We ran r²SCAN on Rh5Mo (P-62m) and found that its basal-plane ρe-ph at room temperature is 20.47 micro-ohm cm, its phonon contribution to the c-axis resistivity at room temperature is 12.68 micro-ohm cm, its electron-phonon interaction constant lambda is 0.393 and its electron mean free path at room temperature is 5.286 nm.
When Sc2RuIr (P4/mmm) is calculated with r²SCAN, the basal-plane ρe-ph at room temperature is 4.086 micro-ohm cm, the phonon contribution to the c-axis resistivity at room temperature is 3.696 micro-ohm cm, the electron-phonon interaction constant lambda is 0.142 and the electron mean free path at room temperature is 27.54 nm.